DFT results

Task: estimate the DFT (r2SCAN) result for near-interface Sn_Ga plus H in an a-Al2O3/a-InGaZnO4 stack (at a depth of 2.5 Å in amorphous InGaZnO4 from interface 1) (remark: one site in one model; includes a wider rearrangement of the stack; not checked against measurements).
Answer: binding energy of H relative to interstitial H at 4.7 Å into the amorphous InGaZnO4, positive for bound, E_F at the a-InGaZnO4 VBM -0.31 eV, E_b (positive if bound) vs. interstitial H 4.7 Å into amorphous InGaZnO4, E_F at mid-gap of amorphous InGaZnO4 -0.31 eV and binding energy relative to interstitial H 4.7 Å into amorphous InGaZnO4, bound positive, Fermi level at the amorphous InGaZnO4 conduction band edge -0.31 eV